Calculated properties

1. tetragonal ordered NbMo2.5W0.5 in I4/mmm, tetragonal: DFT (r2SCAN) enthalpy of formation -0.1 eV per atom